| crystal | system | method | minimum Al(molecule)–N(inhibitor) distance [Å] | vertical position of the precursor's Al atom relative to the topmost non-hydrogen atom of the unperturbed layer, positive above [Å] | net charge of the adsorbed molecule by Bader charge analysis [e] |
|---|---|---|---|---|---|
| clean (0001) surface of ruthenium | isopropoxodimethylaluminium adsorbed on a full inhibitor layer of bis(dimethylamino)dimethylsilane (bound by SiMe2(NMe2)2 → SiC6H17N2* + ½ H2; 1.9 per nm²), 1.57 nm² cell | r²SCAN+rVV10 | 2.08 | 0.6 | 0.00 |